Computed values

Compound, Symmetry, Case, Theory, "max. principal κ_L (480 K, BTE, r2SCAN) [W m-1 K-1]", Direction-averaged phonon thermal conductivity of the isotopically pure crystal at 480 K from the Boltzmann transport equation with r2SCAN [W m-1 K-1], "Four-phonon scattering rate of heat-carrying phonons normalized to their total rate at 480 K (Boltzmann equation, r2SCAN functional) [%]", Phonon MFP at 50% of cumulative κ_L at 480 K from the Boltzmann transport equation with r2SCAN [nm], Phononic thermal conductivity κ_ph parallel to the crystallographic a axis at 480 K from the BTE at the r2SCAN level [W m-1 K-1], "Lattice thermal conductivity along the b axis at 480 K (BTE, r2SCAN) [W m-1 K-1]"
BaZnAsF, P4/nmm, temperature: 480, r2SCAN, 2.82, 2.54, 10.7, 14.0, 2.82, 2.82